Simulation summary

We ran HSE06 on r2SCAN geometries on 4H-SiC (P63mc) with Cd on 6.25% of the C sites (3.0×10²¹ cm⁻³) (periodic array of neutral dopants, site beside 4 Si (hexagonal), at the undoped r2SCAN lattice, site symmetry 3m, no spin-orbit coupling) (remark: not checked against measurements; the structure may be peculiar to so small a cell; another form is close in energy, and other methods may prefer it; one dopant per cell can't show mixed charge states) and found that its free carriers per dopant in the host bands is 0.00.